DFT results

rVV10 gives ordered InI0.5Br0.5 [No. 2] a Hill shear modulus of 4.16 GPa, a polycrystalline Young's modulus (Hill) of 11.31 GPa and a ν (Hill average) of 0.358. LDA predicts that CsI2 [No. 12] has a calculated electronic band gap of 1.5 eV. rVV10 predicts that YClBr2 [No. 12] (+0.75% biaxial strain in the (001) plane) has a lowest optical phonon frequency at Γ (imaginary shown as negative) of 41.58 cm^-1. r2SCAN+rVV10 predicts that ordered Sr0.5Ca0.5IrFeGe2 [No. 21] has a volume per atom of 18 Å³/atom.